crystal & theory & length of the breaking O-H bond in the transition state [angstrom] & imaginary frequency of the transition state (magnitude, rigid slab) [cm-1] & net Bader charge of the adsorbate at the transition state [e] & zero-point energy correction to the forward activation energy [eV] \\
\hline
COH* → CO* + H* on Mo(110) & rev-vdW-DF2 & 1.25 & 1482 & -0.97 & -0.18 \\